{"compound": "interstitial H near the interface of amorphous HfO2 on amorphous In2O3", "system": "3.0 Å into the amorphous HfO2 from interface 2, bonded to 1 O at charge +1, bonded to 3 Hf at charge -1", "method": "TASK", "remark": "one site in one model; shallow levels aren't counted", "q for E_VBM ≤ EF ≤ E_CBM in a-In2O3 [e]": 1}